{"formula": "adsorbate-free Mo(110)", "case": "Si atom (in SiH3; bonded to 3 H, and to 3 Mo of the surface) of the adsorbed product of the step SiH3(NiPr2) → SiH3* + NiPr2*, 0.89 nm⁻² coverage", "xc": "r2SCAN+rVV10", "remark": "the product may have lower forms", "minimum bond distance r_min(Si–H) [Å]": 1.49, "longest Si–H bond length [Å]": 1.72, "closest Si–Mo contact distance to the surface [Å]": 2.50, "Si-Mo bond length to surface (max) [Å]": 2.57, "perpendicular height above the outermost heavy atom of the adsorbate-free substrate [Å]": 1.9}